DFT results

orthorhombic Nb2Fe7 in Fmmm | PBEsol+DMFT | largest long-lived d-shell local moment in the paramagnetic state: 1.058 μB | max. d-shell μ_inst: 2.049 μB | m*/m_band: 2.205
rhombohedral GaBN2 in R3m | PET-OMAD-S (machine-learned potential) | bulk modulus B: 242 GPa
Pd4PtNi5 in C2/m | EAM (force field) | minimum optical phonon frequency ω_min at the Γ point (imaginary modes negative): 66.49 cm⁻¹
monoclinic ordered In0.6Al0.4P in C2/m | DFT-LDA (remark: doubtful: it includes the strain energy of another functional's geometry) | formation energy from the elements: -0.15 eV atom⁻¹
cubic Ba2ZrPdO6 in Fm-3m | HSE06 hybrid DFT | volume per atom: 13.6 Å3/atom
NaP3O8 in C2/m | TPSS | volume per atom: 11.8 Å3/atom
cubic CaFe3O4 in Pm-3m, ↑↑↓ | DFT-LDA | theoretical Eg: 0.00 eV
LuPt3Ge in P4mm | HSE06 hybrid DFT | bulk modulus B: 137 GPa